bare anatase TiO2(101), surface Ti atom (bonded to 5 O, and to F of the adsorbate; 0.8 Å below the adsorbate-free surface's top heavy atom; one of 2 alike) beside intact adsorbed hexafluorobutadiene, coverage 0.86 per nm² by PBEsol ΔSCF on r2SCAN+rVV10 geometries (remark: its lab check passed, but had no case like this; its calibration, in a metal, may not carry over; at best metastable, as a reacted form is lower; less sure, as electrons probably drifted into a level that the hole pulls down; less sure for a transition metal in a compound) => EB(Ti 2p3/2) (adsorbate-free surface E_vac = 0, calibrated to one experimental line) 462.90 eV
bare TiN(100) surface, surface Ti atom (bonded to 5 N, and to I of the adsorbate; level with the adsorbate-free surface's top heavy atom; one of 4 alike) beside intact adsorbed SiI4, adsorption density 0.86 nm⁻² by RPBE ΔSCF on r2SCAN+rVV10 geometries (remark: its lab check passed, but had no case like this; partly dissociated, with a bond stretched by over 18%; its calibration, in a metal, may not carry over; at best metastable, as a reacted form is lower) => EB(Ti 2p3/2) (EF = 0, calibrated to one experimental line) 455.02 eV
bare C54-phase TiSi2(001), surface Ti atom (bonded to H and 8 Si, and to C of the adsorbate; level with the adsorbate-free surface's top heavy atom; one of 2 alike) beside intact adsorbed Ta(NMe2)5, adsorption density 0.64 nm⁻² by RPBE ΔSCF on r2SCAN+rVV10 geometries (remark: its lab check passed, but had no case like this; the thin slab distorts; the surface is metastable, as it has a lower form; its calibration, in a metal, may not carry over; at best metastable, as a reacted form is lower) => EB(Ti 2p3/2) (EF = 0, calibrated to one experimental line) 453.82 eV
monoclinic ZrO2(010) between TiN(001) electrodes with 5.5 more O per nm², Ti atom (bonded to 1 O at 1.83 Å, 4 N at 1.95 to 2.23 Å and 1 F at 2.36 Å; bonded to the added F; in the electrode's outer plane) at F on N's site (in the electrode's outer plane) in a stack by PBEsol ΔSCF on r2SCAN geometries (remark: atoms' shifts narrowly missed their lab check; one small model of the interface) => Ti 2p3/2 core-electron binding energy (CEBE) from the Fermi level, with one-line calibration to experiment 456.04 eV, ΔBE of Ti 2p (reference: mean line inside the electrode, defect absent) 0.55 eV, initial-state contribution to the Ti 2p core-level shift relative to the mean line position inside the electrode without the defect 0.28 eV, total minus initial-state Ti 2p core-level shift, both measured from the mean line inside the electrode in the defect-free model 0.27 eV
clean Ni(111), Ti atom (in C6H18N3Ti; bonded to 3 N, and to 2 Ni of the surface) of the adsorbed product of the step Ti(NMe2)4 → Ti(NMe2)3* + NMe2*, adsorption density 1.20 nm⁻² by PBEsol ΔSCF on r2SCAN+rVV10 geometries (remark: its lab check passed, but had no case like this; its calibration, in a metal, may not carry over; the product may have lower forms; less sure for a transition metal in a compound) => EB(Ti 2p3/2) (EF = 0, calibrated to one experimental line) 454.85 eV
monoclinic HfO2(001) between Ti3AlC(001) electrodes, Ti atom (bonded to 2 C at 2.02 Å, 1 O at 2.05 Å and 2 Al at 2.83 to 2.91 Å; bonded to the added O; 2.2 Å into the electrode from the electrode's other outer plane) at interstitial O (4.1 Å into the electrode from the electrode's outer plane) in a stack by PBEsol ΔSCF on r2SCAN geometries (remark: atoms' shifts narrowly missed their lab check; one small model of the interface; the stack's own moments are left out) => Ti 2p3/2 core-electron binding energy (CEBE) from the Fermi level, with one-line calibration to experiment 454.69 eV, ΔBE of Ti 2p (reference: mean line inside the electrode, defect absent) 0.10 eV, initial-state contribution to the Ti 2p core-level shift relative to the mean line position inside the electrode without the defect -0.03 eV, total minus initial-state Ti 2p core-level shift, both measured from the mean line inside the electrode in the defect-free model 0.13 eV